Crystal	Symmetry	Method	Net magnetic moment [μB per atom]
Np3Rb2O10	I4/mmm, No. 139	DFT (r2SCAN)	0.00
Os5Hf4P3	Amm2, No. 38	DFT (r2SCAN)	0.00
MnFeF5	C2	r2SCAN+U	0.00
PbCsSb	C2/m, No. 12	r2SCAN+rVV10	0.00
AlBeGeN3	Cc, No. 9	DFT-PBE	0.00
Al2Ba3Si2	Immm, No. 71	DFT-PBE	0.00
CsHgCl3	P63/mmc	DFT (r2SCAN)	0.00
Fe5Ni4Ge4	P-43m	DFT (r2SCAN)	1.32
Sc2LiSi2	P4/mbm, No. 127	DFT-PBE	0.00
MnIrSi	Pnma	DFT (r2SCAN)	0.00
vacancy-ordered double perovskite potassium hexachlorotitanate	-	DFT (r2SCAN)	0.00
ordered Cs0.2Li0.8Cl	P2/m, No. 10	DFT-PBE	0.00